First-principles data

Task: estimate the r2SCAN+rVV10 result for HgPSe2S (space group P-1).
Answer: me* at 16° from the (100) plane normal 0.30 m₀, conduction-band effective mass at 18° to the b direction 0.43 m₀ and effective mass mn* for electrons 18° away from the c axis 0.98 m₀

Task: estimate the r²SCAN result for Ca2NiRh3Ge4 (space group P-4m2, no. 115).
Answer: net spin moment 0.00 μB per atom

Q: What does r2SCAN+rVV10 give for C6H6NBr (space group P21/m, no. 11)?
A: The calculated E_gap is 3.94 eV.

Task: estimate the r2SCAN+rVV10 result for Y6MnAs2 (space group P-62m, no. 189).
Answer: resistivity × MFP, worst axis 84.6 ×10⁻¹⁶ Ω m² and degree of transport spin polarisation 33 %

Q: What does r2SCAN+rVV10 shifted to the HSE06 gap give for C13H14Cl2CoN2 (space group Imm2, no. 44)?
A: The long-wavelength refractive index is 1.79, the optical permittivity ε_opt is 3.21, the refractive index at 589 nm is 1.83, the long-wavelength Δn is 0.125, the birefringence at 589 nm is 0.152 and the Abbe number (νd) is 25.

Q: What does r²SCAN give for Zr4Cu2C (space group Fd-3m, no. 227)?
A: The imaginary part of the dielectric constant due to interband transitions at 3 eV is 17 and the imaginary part of the dielectric constant due to interband transitions at 5 eV is 7.8.

Task: estimate the r²SCAN result for CuZnGa3 (space group P-1, no. 2).
Answer: ħω_p (intraband, unscreened) 5.80 eV, unscreened plasma energy (minimum over polarisation directions) 5.13 eV, ħω of the lowest plasmon 13.95 eV, total solar absorptance of an opaque surface 43 %, fraction of daylight transmitted by a 10-nm-thick film 20 % and spectral extent of optical hyperbolicity 0.00 eV

Q: What does r2SCAN+rVV10 give for anti-Ruddlesden-Popper Sr4P2O?
A: The VB1–VB2 splitting is 0.00 eV.

Q: What does r2SCAN+rVV10 shifted to the HSE06 gap give for C7H11N3O2S (space group P-1, no. 2)?
A: The long-wavelength refractive index is 1.75, the optical permittivity ε_opt is 3.05, the refractive index at 589 nm is 1.78, the long-wavelength Δn is 0.314, the birefringence at 589 nm is 0.351 and the Abbe number (νd) is 28.

Task: estimate the r²SCAN result for MgGa2Al2 (space group I4/mmm).
Answer: mean interband ε″ (800–2500 nm) 18

Q: What does HSE give for KPu2Br8 (space group P-1)?
A: The calculated minimum direct energy gap is 0.26 eV.

Q: What does r²SCAN give for ScTi2Co9 (space group R-3m, no. 166)?
A: The Sc 3d contribution to N(EF) in states per eV per Sc atom is 0.53, the Ti 3d contribution to N(EF) in states per eV per Ti atom is 0.93 and the Co 3d contribution to N(EF) in states per eV per Co atom is 0.89.